Ti$_{3}$HfO$_{8}$ (P2, No. 3) / DFT-r2SCAN / electronic dielectric permittivity ε$_{el}$ (r2SCAN meta-GGA): 5.97
C5A3 (pentacalcium trialuminate) / DFT-r2SCAN / electronic dielectric permittivity ε$_{el}$ (r2SCAN meta-GGA): 2.92
VBi$_{2}$LiO$_{6}$ (R3, No. 146) / DFT-r2SCAN / electronic dielectric permittivity ε$_{el}$ (r2SCAN meta-GGA): 6.39
Cu$_{2}$BaSe$_{2}$ (I4/mmm, No. 139) / DFT-r2SCAN / electronic dielectric permittivity ε$_{el}$ (r2SCAN meta-GGA): 9.37
BeMgO$_{2}$ (I$\bar{4}$2d, No. 122) / DFT-r2SCAN / electronic dielectric permittivity ε$_{el}$ (r2SCAN meta-GGA): 2.92
In$_{2}$Lu$_{4}$O$_{9}$ (P$\bar{3}$c1, No. 165) / DFT-r2SCAN / electronic dielectric permittivity ε$_{el}$ (r2SCAN meta-GGA): 4.11
AlAsO$_{4}$ (aluminum arsenate) (Cmmm, No. 65) / DFT-r2SCAN / electronic dielectric permittivity ε$_{el}$ (r2SCAN meta-GGA): 3.70
nowackiite (Zn$_{3}$Cu$_{6}$As$_{4}$S$_{12}$) / DFT-r2SCAN / electronic dielectric permittivity ε$_{el}$ (r2SCAN meta-GGA): 9.72